Calculated properties

Calculations on a sheet of Sn₂SSe (uniaxial strain ε_xx = +2.4%, x ∥ shortest lattice vector) with GGA-PBE yield a strain energy per atom of 2.695 meV per atom and an in-plane uniaxial stress (+ tensile, − compressive) of 0.806 N/m.